{"formula": "Sc2Co3Ru", "sg": "R-3m", "xc": "r2SCAN meta-GGA", "Im ε_inter at ħω = 3 eV": 15, "Im ε_inter at ħω = 5 eV": 8.2}